clean (110) surface of RuAl, surface Ru atom (bonded to 6 Al and 4 Ru, and to Cl and Al of the adsorbate; 0.1 Å above the adsorbate-free surface's top heavy atom; one of 2 alike) beside intact adsorbed AlMeCl2, θ = 1.00 nm⁻² by r²SCAN+rVV10 (remark: at best metastable, as a reacted form is lower) → minimum Ru–Al bond length 2.56 Å, maximum Ru–Al bond length 2.67 Å, shortest Ru–Ru bond length 2.91 Å, max. Ru-Ru bond distance 3.10 Å, bond length between surface Ru and adsorbate Cl 2.55 Å, bond length between surface Ru and adsorbate Al 2.68 Å